Calculated properties

Calculations on rhombohedral PdNi2Ge4 (#166) ((0001)-plane biaxial strain: +4.5%, cell clamped out of plane) with r2SCAN meta-GGA yield a lowest optical phonon frequency at Γ (imaginary shown as negative) of 50.19 cm^-1.